{"formula": "cubic hafnium carbide HfC", "sg": "Fm-3m", "case": "vacancy-mediated migration of nickel, substitutional on the Hf site, paired with a Hf vacancy, chemical potentials limited by the elemental phases or spontaneous vacancy formation, competing compounds neglected", "xc": "r2SCAN meta-GGA", "remark": "this method missed its lab check; a lower path may be missing; diffusion in real samples may be far faster", "activation energy of diffusion with equilibrium vacancies, Hf-rich [eV]": 10.74, "activation energy of diffusion with equilibrium vacancies, C-rich [eV]": 9.29}
{"formula": "NbAl3", "sg": "I4/mmm", "case": "Hf migration by the vacancy mechanism, on Al's site, paired with a vacancy of Al, rich limits set by the pure elements or spontaneous vacancies, ignoring other compounds", "xc": "r2SCAN meta-GGA", "remark": "this method missed its lab check; an upper bound; diffusion in real samples may be far faster", "activation energy of diffusion with equilibrium vacancies, Nb-rich [eV]": 2.97, "activation energy of diffusion with equilibrium vacancies, Al-rich [eV]": 3.61}
{"formula": "WC", "sg": "P-6m2", "case": "Rh migration by the vacancy mechanism, on W's site, paired with a vacancy of W, rich limits set by the pure elements or spontaneous vacancies, ignoring other compounds", "xc": "r2SCAN meta-GGA", "remark": "this method missed its lab check; diffusion in real samples may be far faster", "activation energy of diffusion with equilibrium vacancies, W-rich [eV]": 9.82, "activation energy of diffusion with equilibrium vacancies, C-rich [eV]": 9.36}
{"formula": "IrSi", "sg": "Pnma", "case": "Al migration by the vacancy mechanism, on Si's site, paired with a vacancy of Si, axes b < a < c, rich limits set by the pure elements or spontaneous vacancies, ignoring other compounds", "xc": "PBEsol on r²SCAN geometries", "remark": "the same calculation in r2SCAN missed its lab check; diffusion in real samples may be far faster", "activation energy of diffusion with equilibrium vacancies, Ir-rich [eV]": 3.24, "activation energy of diffusion with equilibrium vacancies, Si-rich [eV]": 4.70}